DFT results

Calculations on a Re-for-Mg substitution (Re_Mg) in Mg3CdTe4 [P-43m, cubic] (atomically ordered alloy) with DD-RSH-CAM yield a distance from the Re atom to its nearest neighbour, Te (charge 0) of 2.78 Å, a displacement of the Re atom from the lattice site (charge 0) of 0.00 Å, a distance from the Re atom to its nearest neighbour, Te (charge -1) of 2.75 Å and a displacement of the Re atom from the lattice site (charge -1) of 0.00 Å.